MgHg4S4Se [Imm2, no. 44]
functional: DFT-r2SCAN
remark: doubtful: the gap is so narrow that the bands may be inverted
average electron effective mass: 0.04 m_0

tantalum oxide Ta2O5 [C2/m, no. 12]
functional: mBJ
optical absorption threshold at 10 per micron: 5.133 eV
reflectivity at 589 nm: 7.921 %
refractive index at 589 nm: 1.783
extinction coefficient κ (λ = 589 nm): 0.000
refractive index at 193 nm: 2.034
extinction coefficient κ (λ = 193 nm): 0.518
expt.: Ta2O5 (phase not stated): refractive index 2.24 (single crystal, at 514.5 nm)

intermetallic LaPt2Zn2 [I4/mmm, no. 139]
functional: DFT-r2SCAN
E_form: -0.90 eV per atom

ordered Ta0.3Nb0.7 [C2/m, no. 12], +1% equibiaxial strain in (010)
functional: DFT-HSE06
calculated band gap Eg: 0.00 eV

iron nickel silicide Fe2NiSi [P4/mmm, no. 123]
functional: DFT (LDA)
electronic density of states near the Fermi level (within about 0.2 eV): 0.792 states/eV per atom
average Fermi velocity: 2.163 10⁵ m/s
spin polarization P close to the Fermi level: -58.23 %
largest single-site spin moment (m_max): 1.883 Bohr magnetons

KAlSnPbO6 [R3]
functional: mBEEF
remark: doubtful
orientationally averaged effective hole mass (harmonic average): 3.941 m_0

Sn3O4 [P21/c], -0.75% uniaxial strain along [001]
functional: r2SCAN+rVV10
volume per atom: 16.1 Å³/atom

SrCaSe4 [Imma]
functional: DFT-r2SCAN
remark: doubtful: it includes the strain energy of another functional's geometry
E_form: -1.43 eV per atom